Computed values

| formula | space group | case | method | energy difference ΔE with respect to the R-3c phase [meV per atom] |
|---|---|---|---|---|
| ferroelectric LiNbO3 | R3c | started as R3c | MACE-MPA-0 (machine-learned potential) | -33.91 |